First-principles data

| compound | symmetry | functional | remark | result |
|---|---|---|---|---|
| CoMg$_2$ | P$\bar{3}$m1 | PET-OMat-S (machine-learned potential) | without LO-TO splitting | ω$_{max}$(Γ) 260 cm^-1 |
| LaLuAl2O6 | Imm2 | SevenNet-0 (machine-learned potential) | - | minimum optical phonon frequency ω$_{min}$ at the Γ point (imaginary modes negative) -79.24 cm^-1 |